Q: What does r²SCAN+rVV10 give for a single Mo adatom on Ta(110) with Pb in a quarter of its top layer (remark: the adatom is metastable, as it's lower once it enters or rearranges the surface; the added element's arrangement is assumed)?
A: The energy change when the adatom swaps with a surface atom is -2.330 eV.

Task: estimate the r²SCAN+rVV10 result for an individual W atom on the (100) surface of Rh (remark: the adatom is metastable, as it's lower once it enters or rearranges the surface; the program warned about an electronic state).
Answer: energy change when the adatom swaps with a surface atom -0.966 eV

Q: What does r²SCAN+rVV10 give for a single adatom of Ru on Cu(100) with one quarter of its top-layer sites taken by Ir (remark: the adatom is metastable, as it's lower once it enters or rearranges the surface; the added element's arrangement is assumed)?
A: The energy change when the adatom swaps with a surface atom is -0.553 eV.

Task: estimate the r²SCAN+rVV10 result for a single Ru adatom on Mo(110) with Au in a quarter of its top layer (remark: the added element's arrangement is assumed).
Answer: energy change when the adatom swaps with a surface atom -0.692 eV

Task: estimate the PBEsol result for a single adatom of Mo on W(110) with one quarter of its top-layer sites taken by Co (remark: the added element's arrangement is assumed).
Answer: energy change when the adatom swaps with a surface atom 0.347 eV

Task: estimate the RPBE result for a single Mo adatom on Co(0001) with Sn in a quarter of its top layer (remark: the adatom is metastable, as it's lower once it enters or rearranges the surface; the added element's arrangement is assumed).
Answer: energy change when the adatom swaps with a surface atom -1.328 eV

Task: estimate the r²SCAN+rVV10 result for an individual Co atom on the (100) surface of Ir.
Answer: energy change when the adatom swaps with a surface atom 0.818 eV